Task: estimate the optB88-vdW//rev-vdW-DF2 result for CH3NCH2 adsorbed on N/Ti-terminated TiN(100) (remark: the same calculation in rev-vdW-DF2 missed its lab check).
Answer: adsorption energy E<sub>ads</sub> (negative = bound) -1.13 eV and E<sub>f</sub> [CH<sub>4</sub>(g)/NH<sub>3</sub>(g)/H<sub>2</sub>(g) reference] 1.92 eV

Task: estimate the RPBE-D3//r2SCAN+rVV10 result for CF<sub>3</sub> on hydroxylated monoclinic HfO<sub>2</sub>(-111) with 2.3 terminal and 2.3 bridging OH per nm² (intact molecule, surface coverage 0.76 nm^-2) (remark: not checked against measurements; a bond of the surface opens).
Answer: adsorption energy (negative if bound) -0.51 eV